Simulation summary

formula, space group, system, functional, remark, result
MgGeN2, "P3m1, no. 156", -, PET-MAD-S 1.6 (machine-learned potential), -, volume per atom 12.0 Å³ per atom
ReSTe, "F-43m, no. 216", "[001], [110] shear strain component = +1.5%", GGA-PBE, -, E_strain 0.776 meV per atom; shearing stress 0.734 GPa
YFe3, "R-3m, no. 166", -1.6% biaxial strain parallel to (0001), SevenNet-l3i5 (machine-learned potential), -, volume per atom 15.1 Å³ per atom
Mg2CdCo3O6, "R3, no. 146", -, MACE-MPA-0 (machine-learned potential), not the ground state, wavenumber of the lowest-lying optical phonon at the Brillouin zone centre (negative if imaginary) 80.58 cm^-1